Simulation summary

Al(CH3)2Cl(ads) → Al(CH3)2(ads) + Cl(ads) on Al-terminated RuAl(100) at an Cl precoverage of 5.6 nm⁻², supercell area of 1.07 nm² by optB88-vdW//rev-vdW-DF2 (remark: the same calculation in rev-vdW-DF2 missed its lab check on clean surfaces' barriers; the search may have missed a lower arrangement of the layer; any barrier to entering the layer is left out; only an estimate, as no saddle converged) → Ea,app (from the gas-phase reactant) -0.69 eV
the reaction SiH3N(CH3)2* → SiH2N(CH3)2* + H* on Si-terminated TaSi2(10-12) precovered with 17.7 Ta per nm², 1.53 nm² cell by rev-vdW-DF2 (remark: this method missed its lab check on clean surfaces' barriers; the layer has a lower arrangement that the search missed) → Ea,app (from the gas-phase reactant) -3.42 eV